First-principles data

Q: What does r2SCAN+rVV10 give for AlHCl4 (C2/c)?
A: The Al 3p PDOS per atom integrated over occupied states is 1.5, the H 1s PDOS per atom integrated over occupied states is 0.5, the centre of gravity of the occupied H 1s states with respect to the top of the valence band is -5.19 eV, the Cl 3p PDOS per atom integrated over occupied states is 5.4 and the centre of gravity of the occupied Cl 3p states with respect to the top of the valence band is -1.65 eV.

Q: What does DFT (r2SCAN) give for SrCaPt2 (P-6m2)?
A: The Pt 5d PDOS per atom integrated over occupied states is 9.4 and the DOS-weighted average of E − EF over occupied Pt 5d states is -2.80 eV.

Q: What does DFT (r2SCAN) give for Zn2VO4(OH) (Pnma)?
A: The Zn 3d PDOS per atom integrated over occupied states is 9.9, the centre of gravity of the occupied Zn 3d states with respect to the top of the valence band is -4.37 eV, the V 3d PDOS per atom integrated over occupied states is 2.9, the centre of gravity of the occupied V 3d states with respect to the top of the valence band is -3.44 eV, the O 2p PDOS per atom integrated over occupied states is 5.0 and the centre of gravity of the occupied O 2p states with respect to the top of the valence band is -2.87 eV.

Task: estimate the r2SCAN+rVV10 result for Na5PaTe5 (C2/m).
Answer: Pa 6d PDOS per atom integrated over occupied states 2.8, Pa 5f PDOS per atom integrated over occupied states 1.7, centre of gravity of the occupied Pa 5f states with respect to the top of the valence band -0.85 eV, Te 5s PDOS per atom integrated over occupied states 1.7, centre of gravity of the occupied Te 5s states with respect to the top of the valence band -9.84 eV and Te 5p PDOS per atom integrated over occupied states 4.8

Task: estimate the r2SCAN+U result for FrNiAlF6 (Imma).
Answer: Ni 3d PDOS per atom integrated over occupied states 8.1, centre of gravity of the occupied Ni 3d states with respect to the top of the valence band -1.64 eV, Al 3p PDOS per atom integrated over occupied states 0.5, centre of gravity of the occupied Al 3p states with respect to the top of the valence band -5.03 eV, F 2p PDOS per atom integrated over occupied states 5.7 and centre of gravity of the occupied F 2p states with respect to the top of the valence band -3.35 eV

Task: estimate the DFT (r2SCAN) result for CaMnOS (Pnma).
Answer: Mn 3d PDOS per atom integrated over occupied states 5.3, centre of gravity of the occupied Mn 3d states with respect to the top of the valence band -1.96 eV, O 2p PDOS per atom integrated over occupied states 5.3, centre of gravity of the occupied O 2p states with respect to the top of the valence band -3.54 eV, S 3p PDOS per atom integrated over occupied states 5.3 and centre of gravity of the occupied S 3p states with respect to the top of the valence band -2.75 eV

Q: What does r2SCAN+rVV10 give for LaPdScTe3 (P21/m)?
A: The La 5d PDOS per atom integrated over occupied states is 2.0, the La 4f PDOS per atom integrated over occupied states is 0.2, the DOS-weighted average of E − EF over occupied La 4f states is -2.04 eV, the Pd 4d PDOS per atom integrated over occupied states is 9.4, the DOS-weighted average of E − EF over occupied Pd 4d states is -2.63 eV and the Sc 3d PDOS per atom integrated over occupied states is 1.8.

Task: estimate the r2SCAN+rVV10 result for Na3NpPu2Se6 (C2/m).
Answer: Se 4p PDOS per atom integrated over occupied states 4.7 and centre of gravity of the occupied Se 4p states with respect to the top of the valence band -2.86 eV

Task: estimate the DFT (r2SCAN) result for Ru2SbAs3 (Pm).
Answer: Ru 4d PDOS per atom integrated over occupied states 7.4, centre of gravity of the occupied Ru 4d states with respect to the top of the valence band -2.40 eV, Sb 5s PDOS per atom integrated over occupied states 1.6, centre of gravity of the occupied Sb 5s states with respect to the top of the valence band -9.34 eV, Sb 5p PDOS per atom integrated over occupied states 3.1 and centre of gravity of the occupied Sb 5p states with respect to the top of the valence band -3.40 eV

Q: What does DFT (r2SCAN) give for BaMgPd2 (R-3m)?
A: The Ba 5p PDOS per atom integrated over occupied states is 6.0, the DOS-weighted average of E − EF over occupied Ba 5p states is -13.71 eV, the Pd 4d PDOS per atom integrated over occupied states is 9.7 and the DOS-weighted average of E − EF over occupied Pd 4d states is -2.62 eV.

Task: estimate the r2SCAN+rVV10 result for SrSc2Se4 (P2/m).
Answer: Sc 3d PDOS per atom integrated over occupied states 1.6, Se 4p PDOS per atom integrated over occupied states 4.9 and centre of gravity of the occupied Se 4p states with respect to the top of the valence band -2.27 eV

Q: What does r2SCAN+rVV10 give for SrSnOSe (Pnma)?
A: The Sn 5s PDOS per atom integrated over occupied states is 1.6, the centre of gravity of the occupied Sn 5s states with respect to the top of the valence band is -5.58 eV, the Sn 5p PDOS per atom integrated over occupied states is 1.6, the centre of gravity of the occupied Sn 5p states with respect to the top of the valence band is -2.98 eV, the O 2p PDOS per atom integrated over occupied states is 5.2 and the centre of gravity of the occupied O 2p states with respect to the top of the valence band is -3.15 eV.